Calculated properties

r2SCAN + T-matrix and Boltzmann transport run on β-carborundum, Ta-on-C substitution (TaC), charge +3, Ta relaxed off the site, like an interstitial beside a vacancy, no free-carrier scattering, 1e20 defects/cm³ (remark: this method missed its lab check on dopants that give free carriers; the defect's scattering is probably a little low; may not be converged in the phonon mesh) finished: k_L (T = 200 K) = 142 W/m-K, k_L (T = 400 K) = 99.9 W/m-K, k_L (T = 600 K) = 79.6 W/m-K